First-principles data

the gas-phase reaction AlH2(NHtBu) → AlH + tBuNH2 / PBE0-D3(BJ) (remark: not checked against measurements) / Δ‡H at 298 K (one step) 267.3 kJ mol⁻¹ / entropy of activation at 298 K and 1 bar (one step) 5 J/(mol K)
gas-phase conversion of NbF5 to Nb(SiHCl2)F4 via silylation by SiH2Cl2 with release of HF / PW6B95-D3(BJ)//ωB97X-D3(BJ) (remark: not checked against measurements) / enthalpy barrier at 298 K with respect to the free reactants on the singlet potential energy surface 157.0 kJ mol⁻¹
gas-phase abstraction Ru(EtCp)2 + CH3 → Ru(cyclo[C(CHCH3)CHCHCHCH])(EtCp) + CH4 / PW6B95-D3(BJ)//ωB97X-D3(BJ) (remark: the same calculation in ωB97M-V missed its lab check on activation energies) / doublet TS enthalpy relative to isolated reactants (T = 298 K) 29.0 kJ mol⁻¹
gas-phase reaction InH2(OSiMe3) → InH + SiMe3(OH) / CCSD(T)//PBE0-D3(BJ) (remark: not checked against measurements) / Δ‡H at 298 K (one step) 182.8 kJ mol⁻¹